Computed values

Within DD-PBE0 on HSE06 geometries, a La-on-Hf substitution adjacent to a C-on-O substitution in monoclinic HfO<sub>2</sub> (P2<sub>1</sub>/c) (charge -2, spin 1/2, on the O site with 4 Hf at a mean 2.20 Å, about C1 symmetry, nucleus: Hf with 6 O at 2.05 to 2.34 Å and 1 C at 2.15 Å, 2.15 Å from the atom with the most spin) is found to have a Voronoi atomic spin population ρ of 0.018 electrons.